Q: What does DFT-LDA give for a (100)-oriented surface of Cd1 S1 Se2 Zn2 (I-4m2) (4.0 Å slab)?
A: The ionisation energy is 5.72 eV.

Task: estimate the r2SCAN meta-GGA result for the (010) surface of CuPdBiSe3 (P212121) (11.9 Å film).
Answer: ionisation energy 5.25 eV

Q: What does rVV10 give for a 2D sheet of At (Cmce) (4-layer)?
A: The ionisation energy is 5.64 eV.

Task: estimate the DFT (PBEsol) result for a (11-20)-oriented surface of Cd1 Pb2 Se2 Te1 (P-3m1) (8.6 Å slab).
Answer: ionisation energy 4.91 eV

Q: What does r2SCAN+D4 give for a (100)-oriented surface of Cu1 F1 S1 Sr1 (P4/nmm) (17.5 Å slab)?
A: The ionisation energy is 3.61 eV.

Task: estimate the DFT (PBEsol) result for a (010)-oriented surface of As1 Cd1 Ge1 P1 (Cc) (8.2 Å slab).
Answer: ionisation energy 5.13 eV

Task: estimate the DFT-LDA result for the (100) surface of Rb2MgHF3 (Immm) (4.0 Å film).
Answer: ionisation energy 4.60 eV

Task: estimate the HISS result for the (10-10) surface of Sr2MgS3 (P-3m1) (14.0 Å film).
Answer: ionisation energy 5.22 eV